{"compound": "V3PtB4", "space_group": "Pmmm, #47", "method": "AM05", "mean density of states in a window of roughly ±0.2 eV centred on E_F [states/eV per atom]": 0.794}
{"compound": "MnIr3", "space_group": "Pm-3m, #221", "method": "PBEsol+SOC", "mean density of states in a window of roughly ±0.2 eV centred on E_F [states/eV per atom]": 0.911, "largest local spin magnetic moment μ_spin [μ_B]": 2.340, "largest orbital moment magnitude on any atom [μ_B]": 0.120}
{"compound": "Ta5Os", "space_group": "P4/mmm, #123", "method": "WC", "mean density of states in a window of roughly ±0.2 eV centred on E_F [states/eV per atom]": 0.706}
{"compound": "V2CoNi3", "space_group": "P4/mmm, #123", "method": "r2SCAN meta-GGA", "mean density of states in a window of roughly ±0.2 eV centred on E_F [states/eV per atom]": 0.804, "spin polarization P close to the Fermi level [%]": -18.56, "shear modulus (VRH average) [GPa]": 76.75, "isotropic Young's modulus in the Voigt–Reuss–Hill (VRH) scheme [GPa]": 204.9, "C11 [GPa]": 385.3, "C12 [GPa]": 37.39}
{"compound": "LuCuNiGe2", "space_group": "I-4m2", "method": "DFT (PBEsol)", "mean density of states in a window of roughly ±0.2 eV centred on E_F [states/eV per atom]": 0.372}
{"compound": "Hf4AuGeC2", "space_group": "P-6m2, #187", "system": "ε_biax = -1.5% in the (0001) plane", "method": "MVS", "mean density of states in a window of roughly ±0.2 eV centred on E_F [states/eV per atom]": 0.426}
{"compound": "TiNb2Si2C5", "space_group": "P3m1, #156", "system": "keeping the ZrNb2Si2C5 lattice", "method": "DFT (PBEsol)", "mean density of states in a window of roughly ±0.2 eV centred on E_F [states/eV per atom]": 0.410}
{"compound": "Nb2CrMo", "space_group": "P4/mmm, #123", "method": "r2SCAN+rVV10", "mean density of states in a window of roughly ±0.2 eV centred on E_F [states/eV per atom]": 0.745, "average Fermi velocity [10⁵ m/s]": 6.234}